Simulation summary

| compound | space group | method | remark | magnetic moment [μ_B/atom] |
|---|---|---|---|---|
| Ca7BeMn8Te8O48 | P1 | r²SCAN+U | the magnetic order is undecided | 0.17 |
| Mg2RhH6 | Fm-3m, cubic | DFT-r2SCAN | - | 0.00 |
| CrRuB8 | P2_12_12, orthorhombic | DFT-r2SCAN | - | 0.00 |
| EuCu8Cd3Ge4Te4Se12 | Pm | r²SCAN+rVV10 | the magnetic order is undecided | 0.22 |